At the r2SCAN with half a core hole level, the mean spectrum of 8 random O atoms in underdense amorphous InGaZnO4 of density 4.75 g/cm³ (defect-free, quenched sample 2, 1 eV broadening, energy scale calibrated to ZnO's measured peak) (remark: such values missed their lab check; a learned potential made the glass) shows an onset energy of the oxygen K-edge NEXAFS spectrum at the 0.25 Mb level of 531.89 eV, an O K-edge XAS centroid (528–548 eV) of 538.79 eV and a X-ray energy at which the O K-edge absorption has its only peak of 537.1 eV.